Relaxed structures from a DFT study of the ligand transfer F* + AlH(CH3)2 → H* + AlF(CH3)2, which hands H to a top Al atom (originally bonded to 2 O and 2 F) on amorphous Al2O3 with 7.2 F per nm²

They can include metastable forms and reference structures, such as a clean host or a free molecule. Learned potentials proposed many of the starting structures, and made any amorphous part.

A slab (Al37C2F8H13O53), relaxed in r2SCAN+rVV10 with the first 52 atoms held:
113
Lattice="10.3634 0 0 -0.0736 10.699 0 0 0 27.5" pbc="T T F"
H 0.559 4.656 6
H 9.607 0.713 6.199
H 5.632 10.403 6.731
O 0.467 5.129 6.829
O 9.748 10.666 6.761
H 9.216 6.821 7.071
O 5.081 10.394 7.52
H 5.85 3.325 7.611
H 1.074 0.032 7.696
O 8.667 6.339 7.703
O 9.895 2.857 7.856
O 7.309 9.059 7.923
O 7.394 1.112 8.008
O 5.21 2.731 8.013
O 2.407 3.369 8.13
Al 9.449 4.684 8.081
Al 1.776 5.05 8.104
O 2.843 6.349 8.106
Al 8.641 10.293 8.097
O 1.708 0.529 8.281
Al 1.059 2.227 8.485
Al 5.694 1.061 8.626
O 7.882 4.029 8.639
O 9.609 8.793 8.656
Al 8.473 2.212 8.85
Al 5.698 9.097 8.78
Al 8.071 7.672 8.858
O 3.776 9.044 9.201
Al 3.864 3.176 9.336
O 0.419 4.942 9.326
O 9.387 0.712 9.424
Al 3.141 7.388 9.432
O 4.031 1.361 9.509
O 6.329 7.542 9.528
Al 2.936 10.63 9.5
O 5.972 10.427 9.972
Al 6.879 4.149 10.114
O 0.801 2.328 10.245
O 5.134 4.168 10.174
Al 10.305 8.272 10.16
O 1.593 7.613 10.329
O 9.011 7.104 10.36
O 7.605 2.534 10.503
O 2.728 4.054 10.619
Al 0.226 0.58 10.739
O 4.096 6.629 10.674
Al 0.954 4.024 10.781
O 1.936 10.629 10.955
O 7.274 5.504 11.122
Al 5.875 6.843 11.183
O 9.971 9.604 11.252
Al 4.009 4.947 11.604
Al 5.934 10.045 11.621
Al 8.882 5.908 11.682
O 10.017 4.516 11.887
Al 1.956 7.322 12.035
Al 8.159 1.865 12.062
O 6.393 8.425 12.218
O 9.831 1.25 12.279
O 2.354 5.722 12.406
O 7.017 0.547 12.471
O 5.282 5.873 12.571
O 4.489 10.562 12.601
O 0.289 7.504 12.68
Al 2.614 10.439 12.692
Al 10.051 9.193 12.925
O 2.826 8.544 12.976
O 7.944 3.148 13.209
O 3.743 3.996 13.301
O 2.459 1.431 13.461
O 8.651 5.912 13.497
O 0.963 10.194 13.515
Al 5.748 0.552 13.747
Al 9.618 4.223 13.737
Al 0.621 1.225 13.791
Al 7.053 8.516 13.96
O 8.814 8.589 13.985
Al 2.369 5.043 14.069
O 5.397 2.127 14.329
Al 3.581 2.547 14.326
O 0.119 2.815 14.35
Al 5.149 5.88 14.283
Al 10.06 6.917 14.338
O 0.623 5.38 14.389
Al 6.959 3.097 14.709
Al 2.831 8.024 14.684
O 3.49 6.38 14.79
O 6.479 7.07 14.772
O 6.435 10.02 14.772
O 6.174 4.662 15.059
Al 7.687 5.7 15.098
F 1.126 7.843 15.155
F 10.093 0.739 15.33
F 2.586 3.729 15.329
O 8.576 4.126 15.379
F 3.589 9.224 15.531
O 7.717 1.756 15.684
Al 9.429 2.461 15.812
F 8.996 6.71 15.822
F 3.489 1.488 15.85
Al 7.191 0.154 16.246
F 5.67 0.526 17.063
H 8.043 9.959 17.127
F 10.02 2.575 17.348
H 5.204 3.703 17.253
Al 4.107 1.374 17.525
C 4.654 3.169 18.035
H 3.02 9.815 18.14
H 3.779 3.783 18.27
C 3.01 0.137 18.522
H 1.956 0.423 18.452
H 5.289 3.17 18.925
H 3.26 0.111 19.586

A slab (Al37C2F8H13O53), relaxed in r2SCAN+rVV10 with the first 52 atoms held:
113
Lattice="10.3634 0 0 -0.0736 10.699 0 0 0 27.5" pbc="T T F"
H 0.559 4.656 6
H 9.607 0.713 6.199
H 5.632 10.403 6.731
O 0.467 5.129 6.829
O 9.748 10.666 6.761
H 9.216 6.821 7.071
O 5.081 10.394 7.52
H 5.85 3.325 7.611
H 1.074 0.032 7.696
O 8.667 6.339 7.703
O 9.895 2.857 7.856
O 7.309 9.059 7.923
O 7.394 1.112 8.008
O 5.21 2.731 8.013
O 2.407 3.369 8.13
Al 9.449 4.684 8.081
Al 1.776 5.05 8.104
O 2.843 6.349 8.106
Al 8.641 10.293 8.097
O 1.708 0.529 8.281
Al 1.059 2.227 8.485
Al 5.694 1.061 8.626
O 7.882 4.029 8.639
O 9.609 8.793 8.656
Al 8.473 2.212 8.85
Al 5.698 9.097 8.78
Al 8.071 7.672 8.858
O 3.776 9.044 9.201
Al 3.864 3.176 9.336
O 0.419 4.942 9.326
O 9.387 0.712 9.424
Al 3.141 7.388 9.432
O 4.031 1.361 9.509
O 6.329 7.542 9.528
Al 2.936 10.63 9.5
O 5.972 10.427 9.972
Al 6.879 4.149 10.114
O 0.801 2.328 10.245
O 5.134 4.168 10.174
Al 10.305 8.272 10.16
O 1.593 7.613 10.329
O 9.011 7.104 10.36
O 7.605 2.534 10.503
O 2.728 4.054 10.619
Al 0.226 0.58 10.739
O 4.096 6.629 10.674
Al 0.954 4.024 10.781
O 1.936 10.629 10.955
O 7.274 5.504 11.122
Al 5.875 6.843 11.183
O 9.971 9.604 11.252
Al 4.009 4.947 11.604
Al 5.927 10.082 11.647
Al 8.881 5.888 11.704
O 10.038 4.481 11.907
Al 1.964 7.361 12.043
Al 8.093 1.836 12.058
O 9.812 1.299 12.224
O 6.352 8.432 12.231
O 2.355 5.774 12.423
O 6.995 0.532 12.535
O 5.287 5.881 12.585
O 4.454 10.552 12.571
O 0.308 7.53 12.732
Al 2.613 10.439 12.681
O 2.79 8.575 13.046
Al 10.036 9.209 12.952
O 3.679 3.97 13.149
O 2.383 1.53 13.192
O 8.03 3.166 13.184
O 8.721 5.903 13.514
Al 0.655 1.32 13.563
O 0.903 10.279 13.605
O 5.469 2.314 13.847
Al 9.58 4.142 13.765
Al 5.572 0.561 13.883
Al 3.669 2.467 14.039
Al 2.448 4.968 14.026
Al 7.041 8.562 13.956
O 8.755 8.763 13.979
Al 5.241 5.969 14.298
Al 10.169 6.744 14.308
O 0.693 5.168 14.388
Al 6.843 3.192 14.513
O 10.302 2.52 14.58
Al 2.869 7.935 14.722
O 3.535 6.292 14.788
O 6.536 7.123 14.842
O 6.473 10.074 14.825
F 4.065 0.847 14.963
O 6.175 4.708 15.065
F 2.743 3.452 15.239
F 1.178 7.691 15.166
O 8.622 4.161 15.369
Al 7.683 5.739 15.438
O 7.378 1.925 15.679
F 3.652 8.982 15.711
F 9.157 6.789 15.773
Al 9.099 2.487 15.905
Al 7.498 0.198 16.12
F 9.288 0.603 16.125
H 0.633 5.407 17.301
F 7.599 5.525 17.255
H 7.142 10.317 17.541
F 9.265 2.978 17.575
Al 8.789 4.651 18.333
C 0.125 5.584 18.255
H 0.023 6.666 18.369
H 0.798 5.236 19.044
H 6.846 3.542 19.567
C 7.733 4.111 19.861
H 7.379 4.972 20.434
H 8.302 3.48 20.55

A slab (Al36F7H7O53), relaxed in r2SCAN+rVV10 with the first 52 atoms held:
103
Lattice="10.3634 0 0 -0.0736 10.699 0 0 0 27.5" pbc="T T F"
H 0.559 4.656 6
H 9.607 0.713 6.199
H 5.632 10.403 6.731
O 0.467 5.129 6.829
O 9.748 10.666 6.761
H 9.216 6.821 7.071
O 5.081 10.394 7.52
H 5.85 3.325 7.611
H 1.074 0.032 7.696
O 8.667 6.339 7.703
O 9.895 2.857 7.856
O 7.309 9.059 7.923
O 7.394 1.112 8.008
O 5.21 2.731 8.013
O 2.407 3.369 8.13
Al 9.449 4.684 8.081
Al 1.776 5.05 8.104
O 2.843 6.349 8.106
Al 8.641 10.293 8.097
O 1.708 0.529 8.281
Al 1.059 2.227 8.485
Al 5.694 1.061 8.626
O 7.882 4.029 8.639
O 9.609 8.793 8.656
Al 8.473 2.212 8.85
Al 5.698 9.097 8.78
Al 8.071 7.672 8.858
O 3.776 9.044 9.201
Al 3.864 3.176 9.336
O 0.419 4.942 9.326
O 9.387 0.712 9.424
Al 3.141 7.388 9.432
O 4.031 1.361 9.509
O 6.329 7.542 9.528
Al 2.936 10.63 9.5
O 5.972 10.427 9.972
Al 6.879 4.149 10.114
O 0.801 2.328 10.245
O 5.134 4.168 10.174
Al 10.305 8.272 10.16
O 1.593 7.613 10.329
O 9.011 7.104 10.36
O 7.605 2.534 10.503
O 2.728 4.054 10.619
Al 0.226 0.58 10.739
O 4.096 6.629 10.674
Al 0.954 4.024 10.781
O 1.936 10.629 10.955
O 7.274 5.504 11.122
Al 5.875 6.843 11.183
O 9.971 9.604 11.252
Al 4.009 4.947 11.604
Al 5.933 10.047 11.63
Al 8.886 5.904 11.687
O 10.013 4.5 11.889
Al 1.943 7.304 12.028
Al 8.143 1.857 12.071
O 6.401 8.42 12.22
O 9.825 1.241 12.284
O 2.338 5.711 12.406
O 6.986 0.558 12.495
O 5.276 5.878 12.579
O 4.48 10.541 12.612
O 0.276 7.471 12.668
Al 2.616 10.383 12.703
Al 10.042 9.163 12.918
O 2.82 8.508 12.974
O 7.908 3.14 13.212
O 3.732 3.988 13.194
O 8.656 5.881 13.506
O 0.956 10.166 13.499
O 2.49 1.35 13.573
Al 9.601 4.19 13.741
Al 5.734 0.492 13.807
Al 0.603 1.183 13.819
Al 7.067 8.501 13.977
O 8.827 8.545 13.987
Al 3.625 2.566 14.139
Al 2.367 5.02 14.059
Al 5.176 5.895 14.293
Al 10.058 6.886 14.342
O 5.316 2.067 14.395
O 0.108 2.783 14.351
O 0.633 5.338 14.4
Al 6.953 3.064 14.738
Al 2.832 7.988 14.685
O 3.493 6.335 14.79
O 6.499 7.046 14.785
O 6.443 9.967 14.78
O 6.157 4.634 15.054
Al 7.691 5.666 15.112
F 1.128 7.806 15.145
F 2.7 3.582 15.283
F 10.131 0.705 15.356
O 8.565 4.095 15.384
F 3.576 9.22 15.486
O 7.722 1.707 15.638
Al 9.412 2.409 15.822
F 9.008 6.672 15.829
Al 7.088 0.152 16.327
F 5.604 0.595 16.949
H 8.034 9.965 17.12
F 9.994 2.572 17.351
